First-principles data

Crystal  Space group  Case  Functional  Formation energy [eV/atom]
TaV2F  Cmcm  without spin polarization  r2SCAN  -0.3
Rb3GaO3  C2/m  -  r2SCAN  -1.7